compound; symmetry; system; theory; E_vac − E_CBM [eV]
aluminium arsenide; -; film with its surfaces parallel to the (101̄0) planes, thickness ≈ 14 Å, P substituted for the outermost As; GGA-PBEsol; 3.99
ferroelectric LiTaO3; R3c; (11-20) surface, 10.3 Å film; GGA-PBE; 3.31